Calculated properties

r2SCAN gives Y$_{6}$Pb$_{3}$GeSi$_{4}$ [P1, #1] an average volume per atom of 24 Å3/atom.